First-principles data

CaGa2SnAs4 [I-42m, No. 121] by HSEsol -> formation energy per atom -0.39 eV/atom